Computed values

- CuAl2-type Fe₂B: r2SCAN energy of the cheapest swap of two unlike atoms 3.05 eV